BaSrZnMoO6 (F-43m) was studied in hybrid DFT (HSE06), where its density equals 6.226 g cm⁻³, its mean nearest-neighbour (NN) spacing equals 2.109 Å, its lattice parameter a equals 8.013 Å and its ⟨dNN⟩ (Mo site, 6-fold coordination) equals 1.902 Å. ordered Hf0.5Zr0.5In0.5Al0.5 (P4mm) was studied in DFT (r2SCAN), where its electrical resistivity at 300 K equals 20.9 μΩ cm. Within r2SCAN+D3(BJ)-ATM+SOC, Ti3Mo intermetallic (Imma) is found to have a D(E) averaged from about 0.4 eV below to about 0.4 eV above EF of 1.259 states/eV per atom. Within DFT-PBEsol, the titanium nitride Ti3N (R-3c) is found to have a compression modulus of 167 GPa.